Calculated properties

crystal & symmetry & theory & bulk modulus K [GPa] \\
\hline
Rb$_{6}$Te$_{2}$Se & Immm & PET-OMAD-S (machine-learned potential) & 13 \\